Simulation summary

We ran DFT-PBEsol on monoclinic HfO2 in P21/c (remark: doubtful: it includes the strain energy of another functional's geometry) and found that its formation energy is -3.6 eV/atom. Measurements on HfO2 (P21/c) find a formation enthalpy of -1144.7 kJ/mol (monoclinic, 298 K).

When Bi2Sb2Se3Te3 in Pm, #6 is calculated with PET-MAD-S 1.6+D3(BJ) (machine-learned potential), the formation energy is -0.3 eV/atom.